Task: estimate the HSE06 result for Cd3HgZn2TeSe5 [Cm].
Answer: average distance between Te and its 4 nearest neighbours 2.684 Å and average distance between Se and its 4 nearest neighbours 2.621 Å

Q: What does r2SCAN give for MgZn3TeS2Se [Amm2]?
A: The average distance between Te and its 4 nearest neighbours is 2.618 Å.

Q: What does r2SCAN give for Cu2In2STe2Se [P1]?
A: The average distance between Te and its 4 nearest neighbours is 2.700 Å.

Q: What does r2SCAN give for Zn6S2Te3Se [P1]?
A: The average distance between Te and its 4 nearest neighbours is 2.625 Å.

Task: estimate the r2SCAN result for ordered ZnS0.6Te0.4 [C2].
Answer: average distance between Te and its 4 nearest neighbours 2.616 Å

Task: estimate the HSE06 result for Be2Zn2TeSe3 [C2].
Answer: average distance between Te and its 4 nearest neighbours 2.511 Å and average distance between Se and its 4 nearest neighbours 2.367 Å

Q: What does r2SCAN give for Ag2CdGeTe2Se2 [C2]?
A: The average distance between Te and its 4 nearest neighbours is 2.756 Å and the average distance between Se and its 4 nearest neighbours is 2.596 Å.

Q: What does r2SCAN give for Hg6S2Te3Se [P1]?
A: The average distance between Te and its 4 nearest neighbours is 2.835 Å.

Task: estimate the HSE06 result for Ir2P2TeS [P21].
Answer: average distance between Te and its 4 nearest neighbours 2.520 Å and average distance between S and its 4 nearest neighbours 2.435 Å

Q: What does HSE06 give for Cd3HgZn2Te3Se3 [Cm]?
A: The average distance between Te and its 4 nearest neighbours is 2.741 Å and the average distance between Se and its 4 nearest neighbours is 2.646 Å.

Q: What does HSE06 give for MgCd3SeTe2S [Pm]?
A: The average distance between Te and its 4 nearest neighbours is 2.786 Å and the average distance between S and its 4 nearest neighbours is 2.591 Å.

Task: estimate the r2SCAN result for Ag2In2Te3Se [C2].
Answer: average distance between Te and its 4 nearest neighbours 2.804 Å and average distance between Se and its 4 nearest neighbours 2.653 Å